{"compound": "ordered Hf0.5Zr0.5O2", "space_group": "No. 7", "system": "complex formed by La at the Zr position and Si at the Hf position (LaZr–SiHf), polar orthorhombic phase, Hf and Zr in alternate (001) planes, charge 0, spin 1/2, about C1 symmetry, nucleus: Zr with 7 O at 2.03 to 2.41 Å, 2.05 Å from the atom with the most spin", "method": "PBEsol on HSE06 geometries", "remark": "a lower, rearranged state exists; the isotropic part lacks core polarization", "⁹¹Zr anisotropic hyperfine coupling constant b (A∥ = a + 2b) [MHz]": -0.63}
{"compound": "monoclinic ZrO2", "system": "complex formed by Cl at the O position and Ga at the Zr position (ClO–GaZr), charge -1, spin 1/2, on the O site with 3 Zr at a mean 2.09 Å, about C1 symmetry, nucleus: Zr with 7 O at 2.05 to 2.30 Å, 3.29 Å from the atom with the most spin", "method": "HSE06", "remark": "hardly checked against measurements for such a metal; this charge is never the stable one; the orbital term is left out, and may be large; the isotropic part lacks core polarization", "⁹¹Zr anisotropic hyperfine coupling constant b (A∥ = a + 2b) [MHz]": -1.14}